Mg₂Cd₄TeSSe₄ (space group No. 12); r2SCAN (remark: doubtful: the cell and its end members may not have kept one structure); ΔE$_{mix}$ vs. Immm MgCd$_2$SSe$_2$ and Immm MgCd$_2$TeSe$_2$ 2.988 meV/atom